Computed values

BaCa2MgSe4 (Cmcm) by r²SCAN+rVV10 => d_NN(Mg–Se) 2.50 Å, d_NN(Ca–Se) 2.88 Å, d_NN(Ba–Se) 3.29 Å
Tl3La2PmS6 (C2/m) by r²SCAN+rVV10 => electron effective mass m* 1.50 m_0